{"formula": "Ca3SSe2", "sg": "P-3m1, no. 164", "xc": "MACE-MPA-0+D3(BJ) (machine-learned potential)", "lowest optical phonon at the zone centre (negative if imaginary) [cm⁻¹]": 93.20}
{"formula": "Mg2ScGe", "sg": "P4/mmm", "xc": "HSE06 hybrid DFT", "density of states within about 0.2 eV of the Fermi level [states/eV per atom]": 0.284, "mean Fermi velocity [10⁵ m/s]": 8.158, "shear modulus (Hill average) [GPa]": 52.00, "Young's modulus (Hill average) [GPa]": 122.9, "elastic constant C11 [GPa]": 126.8, "elastic constant C12 [GPa]": 51.46}
{"formula": "Sc2Se3", "sg": "P-3m1, no. 164", "xc": "r2SCAN+D3(BJ)", "mean electron effective mass [m_e]": 0.59}
{"formula": "RhNiAl2", "sg": "Fm-3m, no. 225", "xc": "r2SCAN+rVV10", "volume [Å³/atom]": 12.6}
{"formula": "Ge2SeTe", "sg": "R3m", "xc": "rVV10", "lowest optical phonon at the zone centre (negative if imaginary) [cm⁻¹]": 44.41}
{"formula": "CsInF2Cl2", "sg": "P4/mmm, no. 123", "xc": "GGA-PBEsol", "static dielectric constant": 6.9}
{"formula": "K2HgBrCl3", "sg": "Cm", "xc": "HSE06 hybrid DFT", "computed band gap [eV]": 3.49}
{"formula": "Be2HgSSe2", "sg": "Cmc21", "xc": "r2SCAN meta-GGA", "remark": "without LO-TO splitting", "highest zone-center phonon frequency [cm-1]": 524}
{"formula": "CsKAsF6", "sg": "P3m1", "xc": "r2SCAN meta-GGA", "formation energy [eV/atom]": -2.57}
{"formula": "ZnAlBO4", "sg": "I-4, no. 82", "case": "at p = 4 GPa", "xc": "r2SCAN meta-GGA", "volume [Å³/atom]": 9.9}
{"formula": "Zr3MoC2N2", "sg": "P-6m2", "xc": "GGA-PBEsol", "elastic constant C33 [GPa]": 550.0, "elastic constant C44 [GPa]": 120.3, "Poisson's ratio (Hill average)": 0.271, "longitudinal speed of sound in a polycrystal [km/s]": 7.928, "transverse speed of sound in a polycrystal [km/s]": 4.443, "elastic Debye temperature [K]": 652.7}
{"formula": "BaAuGe3", "sg": "I4mm, no. 107", "xc": "rev-vdW-DF2", "formation energy [eV/atom]": -0.48}
{"formula": "Nb2WCN2", "sg": "Amm2, no. 38", "xc": "r2SCAN+SOC", "density of states within about 0.2 eV of the Fermi level [states/eV per atom]": 0.152}
{"formula": "TaNbAsN", "sg": "Pmm2, no. 25", "xc": "vdW-DF3-opt1", "formation energy [eV/atom]": -0.68}
{"formula": "K2MgSnS4", "sg": "I-42m, no. 121", "xc": "HSE06 hybrid DFT", "computed band gap [eV]": 3.60}
{"formula": "Zn4HgO5", "sg": "I4/m", "xc": "GGA-PBEsol", "volume [Å³/atom]": 10.7}
{"formula": "La2Sc3P4As", "sg": "Imm2, no. 44", "xc": "HSE06 hybrid DFT", "density of states within about 0.4 eV of the Fermi level [states/eV per atom]": 0.075, "energy of mixing from La5P4As and Sc5P4As in the Immm structure [meV/atom]": 133.0}
{"formula": "K2PbHfTe4", "sg": "P2/m", "case": "at 2 GPa", "xc": "GGA-PBEsol", "volume [Å³/atom]": 32.1}
{"formula": "Nb2MoS5Se", "sg": "Cm, no. 8", "xc": "HSE06+D3(BJ)", "volume [Å³/atom]": 17.9}
{"formula": "TeBr3", "sg": "Cm, no. 8", "xc": "optB88-vdW", "volume [Å³/atom]": 34.8}
{"formula": "Ti3Ru4Ta", "sg": "Pmmm, no. 47", "xc": "GGA-PBEsol", "formation energy [eV/atom]": -0.65}
{"formula": "Y2In", "sg": "P6_3/mmc, no. 194", "case": "+2.4% uniaxial deformation along [1-100]", "xc": "GGA-PBEsol", "remark": "without LO-TO splitting", "highest zone-center phonon frequency [cm-1]": 167}
{"formula": "Zr2Sn", "sg": "Cmmm, no. 65", "xc": "SevenNet-0 (machine-learned potential)", "bulk modulus [GPa]": 101}
{"formula": "Sc2Rh4CuPtB2", "sg": "I4/mmm, no. 139", "xc": "PET-MAD-S 1.6 (machine-learned potential)", "bulk modulus [GPa]": 185}
{"formula": "half-Heusler ZrIrAs", "sg": "F-43m", "xc": "SCAN+rVV10", "formation energy [eV/atom]": -1.12}
{"formula": "Pt3Se4Te2", "sg": "P3m1, no. 156", "case": "-0.8% uniaxial deformation along [11-20]", "xc": "HSEsol", "computed band gap [eV]": 0.00}
{"formula": "YGaSe3", "sg": "P3m1, no. 156", "xc": "MACE-MPA-0+D3(BJ) (machine-learned potential)", "bulk modulus [GPa]": 30}
{"formula": "Al5N2P3", "sg": "R3m", "case": "-2.4% uniaxial strain along [11-20]", "xc": "HSE06 hybrid DFT", "computed smallest direct gap [eV]": 0.356, "energy relative to the unstrained cell [meV/atom]": 4.597, "uniaxial stress, positive in tension [GPa]": -3.982}
{"formula": "FeAlGe", "sg": "P4/nmm, no. 129", "xc": "HSE06 hybrid DFT", "elastic constant C33 [GPa]": 313.9, "elastic constant C44 [GPa]": 66.23, "Poisson's ratio (Hill average)": 0.251, "longitudinal speed of sound in a polycrystal [km/s]": 6.607, "transverse speed of sound in a polycrystal [km/s]": 3.811, "elastic Debye temperature [K]": 523.2}
{"formula": "AgPdSn2", "sg": "P4/mmm, no. 123", "xc": "r2SCAN meta-GGA", "volume [Å³/atom]": 20.5}
{"formula": "alpha-SnS", "sg": "Pnma", "case": "+3% biaxial strain in the (001) plane", "xc": "AM05", "energy relative to the unstrained cell [meV/atom]": 5.729, "mean in-plane stress, positive in tension [GPa]": 1.254}
{"formula": "ZrTi3S7Se", "sg": "P3m1", "xc": "optB88-vdW", "volume [Å³/atom]": 20.4}